Crystal; Symmetry; Method; Remark; Energy relative to the composition-weighted average of Cu₂CdGeS₂Se₂ and Ag₂CdGeS₂Se₂ in their Fmm2 forms [meV/atom]
CuAgCdGeS2Se2; C2; PBEsol+D3; doubtful: it includes the strain energy of another functional's geometry; -6.610